Simulation summary

When Cu3Al in I4/mmm, no. 139 is calculated with r²SCAN, the lattice constant a is 3.618 Å, the c lattice constant is 7.365 Å, the ρ_calc is 7.497 g/cm^3 and the nearest-neighbor distance averaged over all atoms is 2.558 Å.

We ran r²SCAN on Ti2W2C3 in C2/m, no. 12 and found that its ⟨d⟩ from the W site to its 4 NNs is 2.117 Å.